m-HfO2, hafnium-site scandium adjacent to an oxygen vacancy defect, on the O site with 4 Hf neighbours at a mean 2.20 Å, net spin 1 μB at charge 0 and 0 μB at charge -1, in a metastable form at charge 0 by r²SCAN (remark: such values missed their lab check) → relaxation energy (charge 0, from the geometry of charge -1) 0.93 eV, Huang Rhys factor (charge 0, from the geometry of charge -1) 27, effective phonon energy (charge 0, along the 0/-1 configuration coordinate) 27 meV, relaxation energy (charge -1, from the geometry of charge 0) 0.91 eV, Huang Rhys factor (charge -1, from the geometry of charge 0) 26, effective phonon energy (charge -1, along the 0/-1 configuration coordinate) 27 meV